2H-tungsten diselenide in P63/mmc, v_{Se}-Cl_{Se} associate, 2H polytype, at the measured lattice, charge +1, atom: Cl with 3 W at 2.43 Å, part of the defect | PBEsol ΔSCF on r²SCAN geometries (remark: such values missed their lab check, which had only other elements) | Cl 2p core-level shift with respect to Cl_Se in the +1 charge state: 0.02 eV
monoclinic zirconia, N_{O}-Cl_{O} associate, charge 0, on the O site with 3 Zr at 2.05 to 2.16 Å and the O site with 4 Zr at 2.15 to 2.27 Å, atom: Cl with 5 Zr at 2.44 to 3.29 Å and 9 O at 2.63 to 3.04 Å, part of the defect | HSE06 ΔSCF on r²SCAN geometries (remark: such values missed their lab check, which had only other elements) | Cl 2p core-level shift with respect to Cl_O in the +1 charge state: -0.17 eV
wurtzite aluminum nitride in P63mc, Cl_{N} center, charge 0, atom: Cl with 4 Al at 2.12 to 2.36 Å and 3 N at 2.73 Å, part of the defect | PBEsol ΔSCF on r²SCAN geometries (remark: such values missed their lab check, which had only other elements) | Cl 2p core-level shift with respect to Cl_N in the +2 charge state: -2.47 eV
α-alumina, Si_{Al}-Cl_{O} associate, charge 0, atom: Cl with 3 Al at 2.12 to 2.21 Å and 5 O at 2.64 to 2.70 Å, part of the defect | HSE06 ΔSCF on r²SCAN geometries (remark: such values missed their lab check, which had only other elements) | Cl 2p core-level shift with respect to Cl_O in the +1 charge state: -1.20 eV
4H-SiC in P63mc, Cl on C's site next to interstitial F, 4H polytype, charge 0, on the C site with 4 Si at 1.88 to 1.90 Å, atom: Cl with 3 Si at 2.06 to 2.47 Å and 1 F at 2.19 Å, part of the defect | PBEsol ΔSCF on r²SCAN geometries (remark: such values missed their lab check, which had only other elements) | Cl 2p core-level shift with respect to Cl_C in the +3 charge state: -2.12 eV
2H-MoS2 in P63/mmc, Cl on S's site next to interstitial H, 2H polytype, at the measured lattice, charge 0, atom: Cl with 2 Mo at 2.53 Å and 6 S at 2.85 to 3.26 Å, part of the defect | r²SCAN ΔSCF (remark: such values missed their lab check, which had only other elements) | Cl 2p core-level shift with respect to Cl_S in the +1 charge state: -1.89 eV | initial-state contribution to the Cl 2p core-level shift relative to substitutional Cl on the S site in charge state +1: -1.80 eV | final-state contribution to the Cl 2p core-level shift relative to Cl on the S site in charge state +1: -0.09 eV
diamond cubic silicon, Cl_{i}-Ge_{Si} associate, charge +1, atom: Cl with 2 Si at 2.14 Å, part of the defect | PBEsol ΔSCF on r²SCAN geometries (remark: such values missed their lab check, which had only other elements; one k-point can split like atoms by about 0.3 eV) | Cl 2p BE shift referenced to the Cl_i defect with charge +1: -0.01 eV
monoclinic gallium oxide, N_{O}-Cl_{O} associate, charge 0, on the O site with 3 Ga at 1.84 to 1.94 Å and the O site with 4 Ga at 1.87 to 2.07 Å, atom: Cl with 3 Ga at 2.23 to 2.44 Å and 2 O at 2.82 Å, part of the defect | r²SCAN ΔSCF (remark: such values missed their lab check, which had only other elements) | Cl 2p core-level shift with respect to Cl_O in the +1 charge state: -0.61 eV | initial-state contribution to the Cl 2p core-level shift relative to substitutional Cl on the O site in charge state +1: -0.61 eV | final-state contribution to the Cl 2p core-level shift relative to Cl on the O site in charge state +1: 0.00 eV